an O vacancy with added H and F near the interface of amorphous Al2O3 on amorphous InGaZnO4 (0.6 Å into the amorphous Al2O3 from interface 1) was studied in HISS (remark: one site in one model; a lower structure may be missing; not checked against measurements), where its passivation energy relative to H2 and F2 molecular reservoirs (negative = exothermic), EF at midgap of amorphous InGaZnO4 equals -5.06 eV and its passivation reaction energy (negative if exothermic) from HF (Fermi level at mid-gap of amorphous InGaZnO4) equals -2.02 eV.

an O vacancy with added H and F near the interface of amorphous SiO2 on amorphous InGaZnO4 (model 2) (5.7 Å into the amorphous SiO2 from interface 1) was studied in HISS (remark: one site in one model; not checked against measurements), where its passivation energy relative to H2 and F2 molecular reservoirs (negative = exothermic), EF at midgap of amorphous InGaZnO4 equals -4.56 eV and its passivation reaction energy (negative if exothermic) from HF (Fermi level at mid-gap of amorphous InGaZnO4) equals -1.52 eV.

Within DFT-HSE06, an O vacancy with added H and F near the a-HfO2/a-InGaZn4O7 interface (0.6 Å into the amorphous InGaZn4O7 from interface 1) (remark: one site in one model; a nearby site is lower; a lower state of another sort isn't counted; includes a wider rearrangement of the stack; a lower structure may be missing; not checked against measurements) is found to have a passivation energy relative to H2 and F2 molecular reservoirs (negative = exothermic), EF at midgap of amorphous InGaZn4O7 of -4.88 eV and a passivation reaction energy (negative if exothermic) from HF (Fermi level at mid-gap of amorphous InGaZn4O7) of -1.98 eV.

Within HISS, an O vacancy with added H and F near the interface of amorphous Al2O3 on bixbyite In2O3(001) (0.1 Å into the amorphous Al2O3 from interface 1) (remark: one site in one model; a nearby site is lower; a lower state of another sort isn't counted; a lower structure may be missing; not checked against measurements) is found to have a passivation reaction energy (negative if exothermic) exchanging atoms with H2 molecules and F2 molecules (Fermi level at mid-gap of bixbyite In2O3) of -5.61 eV and a passivation reaction energy (negative if exothermic) from HF (Fermi level at mid-gap of bixbyite In2O3) of -2.57 eV.